{"formula": "ordered Mg0.5Hg0.5SnTe2", "sg": "P2/m", "xc": "r2SCAN", "formation energy [eV per atom]": -0.4}
{"formula": "ordered Ga0.4Al0.6Sb", "sg": "I-4m2", "xc": "LDA", "volume [Å³ per atom]": 28}
{"formula": "Ti2Zr3Mg", "sg": "P4/mmm", "xc": "PBEsol", "density of states within about 0.2 eV of the Fermi level [states/eV per atom]": 1.099, "shear modulus (Hill average) [GPa]": 40.20, "Young's modulus (Hill average) [GPa]": 103.8, "elastic constant C11 [GPa]": 151.6, "elastic constant C12 [GPa]": 37.85, "elastic constant C13 [GPa]": 59.70}
{"formula": "layered antiperovskite Li7O2Br3", "sg": "I4/mmm", "xc": "r2SCAN", "formation energy [eV per atom]": -1.9}